First-principles data

formula; case; theory; remark; surface-modification-induced change in vacuum level relative to the electrostatic potential at the slab center [eV]
a rearranged form of bare monoclinic ZrO2(001), after replacing 8.4 O per nm² by 2 F each; 1.07 nm² cell; RPBE//r2SCAN+rVV10; a rebuilt layer, which a real surface needn't reach; 1.34
hydroxylated α-Al2O3(1-102), with 4.1 terminal OH and 4.1 bridging OH per nm², after replacing 5.8 OH per nm² by Br; 1.22 nm² cell; HSE06//r2SCAN+rVV10; "a rebuilt layer, which a real surface needn't reach; the starting surface has a lower form"; 2.20
rutile SnO2(110) hydroxylated with 4.7 terminal + 4.7 bridging OH nm⁻², with 7.0 OH nm⁻² exchanged for Br; cell area 1.29 nm²; r2SCAN+rVV10; sensitive to the slab's thickness; 0.74
hydroxylated anatase TiO2 (001) slab, 4.7 terminal OH per nm², 4.7 OH per nm² replaced by Cl; cell area 1.28 nm²; HSE06//r2SCAN+rVV10; -; 0.65
initially bare (110)-oriented GaAs after a surface uptake of 6.7 × 10¹⁴ HBr/cm²; cell area 1.35 nm²; r2SCAN+rVV10; "a rebuilt layer, which a real surface needn't reach; this method missed its lab check on level shifts"; -0.44
α-quartz SiO2(0001) with 9.7 F per nm², after replacing 2.1 O per nm² by 2 F each; 1.44 nm² cell; HSE06//r2SCAN+rVV10; -; 0.02
Ge(111), with one Cl on each top Ge atom, after adsorbing 21.7 O per nm²; 1.25 nm² cell; rev-vdW-DF2//r2SCAN+rVV10; "a rebuilt layer, which a real surface needn't reach; r2SCAN+rVV10 missed its lab check on level shifts"; -0.31
pristine hexagonal-phase La2O3(0001) slab after HBr adsorption at 1.7 per nm²; cell area 1.20 nm²; rev-vdW-DF2//r2SCAN+rVV10; -; 0.52
initially bare tetragonal SrTiO3(001), SrO-ended, after replacing 2.5 O per nm² by S; 1.21 nm² cell; HSE06//r2SCAN+rVV10; -; 1.91
GaN (0001) face bearing NH3 on one in four first-layer Ga atoms and NH2 on all the others, once it has adsorbed 5.7 HCl/nm²; cell area 1.05 nm²; RPBE//r2SCAN+rVV10; "a rebuilt layer, which a real surface needn't reach; the polar slab has an unscreened field"; 1.28
initially clean monoclinic WO3(001) with 5.5 O per nm² each replaced by 2 Br; cell area 1.08 nm²; r2SCAN+rVV10; a rebuilt layer, which a real surface needn't reach; 0.09
initially bare β-Si3N4(10-10), after adsorbing 3.0 HBr per nm²; 1.32 nm² cell; HSE06//r2SCAN+rVV10; a rebuilt layer, which a real surface needn't reach; -0.50
initially bare (111)-oriented Cu2O after a surface uptake of 14.5 × 10¹⁴ HCl/cm²; cell area 1.24 nm²; r2SCAN+rVV10; a rebuilt layer, which a real surface needn't reach; 0.49
diamond(100)-(2×1), with one H on each dimer atom, after replacing 4.0 H per nm² by Cl; cell area 1.01 nm²; HSE06//r2SCAN+rVV10; r2SCAN+rVV10 missed its lab check on level shifts; 1.46
4H-SiC(000-1) with a full H monolayer on the surface C atoms, after 1.0 nm⁻² of the H have been replaced by Cl; cell area 0.98 nm²; HSE06//r2SCAN+rVV10; "on the hexagonally stacked one of this polytype's two terraces; r2SCAN+rVV10 missed its lab check on level shifts"; 0.47
Cl adsorbed on clean In0.5Ga0.5As(110), coverage 8.2 nm⁻²; cell area 1.46 nm²; rev-vdW-DF2//r2SCAN+rVV10; "a rebuilt layer, which a real surface needn't reach; r2SCAN+rVV10 missed its lab check on level shifts; the alloy is an ordered stand-in"; 1.20
hydroxylated bixbyite Y2O3(111) surface bearing 3.1 bridging OH/nm², after 0.5 OH/nm² were substituted by Br; cell area 1.94 nm²; HSE06//r2SCAN+rVV10; -; 0.41
F adsorbed on clean AlN(10-10), coverage 6.5 nm⁻²; cell area 0.93 nm²; r2SCAN+rVV10; a rebuilt layer, which a real surface needn't reach; 1.68